* LaRe4GeSi (Amm2): r2SCAN quadrupole coupling size (Ge) 27.1 MHz, highest NQR line (Ge) 4.52 MHz, field gradient Vzz (Si) 3.29 ×10²¹ V/m², field gradient's asymmetry (Si) 0.09